{"compound": "unsupported (100) nanosheet comprising 6 cationic layers of antipolar Pbca-HfO₂", "system": "indexed with a = 10.0 Å, b = 5.2 Å, c = 5.0 Å, clean slab biaxially strained by -3%", "method": "r²SCAN+rVV10", "remark": "not checked against measurements; it may have no barrier to the lower form; only metastable", "effective coordination number in cation layer 1 (counted from the face with the higher vacuum level)": 4.9, "effective coordination number in cation layer 2 (counted from the face with the higher vacuum level)": 5.7, "effective coordination number in cation layer 3 (counted from the face with the higher vacuum level)": 6.9, "effective coordination number in cation layer 4 (counted from the face with the higher vacuum level)": 6.9, "effective coordination number in cation layer 5 (counted from the face with the higher vacuum level)": 6.0, "effective coordination number in cation layer 6 (counted from the face with the higher vacuum level)": 5.1}
{"compound": "unsupported (100) nanosheet comprising 8 cationic layers of t-Hf₀.₅Zr₀.₅O₂ (P42/nmc)", "system": "Miller indices for a 3.6 × 3.6 × 5.2 Å cell, alternating Hf and Zr planes, 1 × (3 O → 2 N) per face per 37 Å² cell", "method": "r²SCAN+rVV10", "remark": "not checked against measurements; it may have no barrier to the lower form; only metastable", "effective coordination number in cation layer 1 (counted from the face with the higher vacuum level)": 4.8, "effective coordination number in cation layer 2 (counted from the face with the higher vacuum level)": 5.7, "effective coordination number in cation layer 3 (counted from the face with the higher vacuum level)": 7.0, "effective coordination number in cation layer 4 (counted from the face with the higher vacuum level)": 6.5, "effective coordination number in cation layer 5 (counted from the face with the higher vacuum level)": 6.6, "effective coordination number in cation layer 6 (counted from the face with the higher vacuum level)": 6.8}
{"compound": "unsupported (001) nanosheet comprising 6 cationic layers of antipolar Pbca-ZrO₂", "system": "2 O replaced with 2 NH per face per 53 Å² surface unit cell, indices based on a 10.1 × 5.3 × 5.1 Å unit cell", "method": "r²SCAN+rVV10", "remark": "not checked against measurements", "effective coordination number in cation layer 1 (counted from the surface, mean of both faces)": 5.0, "effective coordination number in cation layer 2 (counted from the surface, mean of both faces)": 6.7, "effective coordination number in cation layer 3 (counted from the surface, mean of both faces)": 6.8}